Computed values

Task: estimate the r²SCAN result for a vanadium-on-Ta substitution in M-type TaGdO4 (1/4 substitution) (remark: doubtful: it includes the strain energy of another functional's geometry).
Answer: energy of substitution 1.99 eV

Q: What does HSE06 give for NiFeY10Te8 (P4/m, No. 83)?
A: The calculated electronic band gap is 0.00 eV.

Task: estimate the HSE06 result for a thin film exposing the (001) face of CuNiTe (slab thickness of about 12 Å, indexed in the ordered cell, Cu atoms nearest the surface replaced with Fe).
Answer: net magnetic moment μ 0.69 μ_B/atom

Q: What does PBEsol give for Ag5SrSe4 (Immm, No. 71)?
A: The Debye characteristic temperature from elastic data is 168.9 K.

Task: estimate the MS1 result for As_N in Zr2N (I41/amd, No. 141) (1/10 substitution) (remark: doubtful: it includes the strain energy of another functional's geometry).
Answer: energy of substitution 3.65 eV

Q: What does HSE06 give for Al4PdSi (I41/amd, No. 141)?
A: The N(E) within ~0.4 eV of EF is 0.216 states/eV per atom.

Task: estimate the PBEsol result for Pt_Ag^{0} in AgPt6Hf (P4/mmm, No. 123) (32 atoms per supercell).
Answer: N(E) within ~0.4 eV of EF 0.810 states/eV per atom

Q: What does HSE06 give for the (1 0 0) surface plane of Sc2Ca2Sb2P (I4/mmm, No. 139) (thickness t = 7.2 Å) (remark: doubtful: it includes the strain energy of another functional's geometry)?
A: The surface energy is 0.68 J/m^2.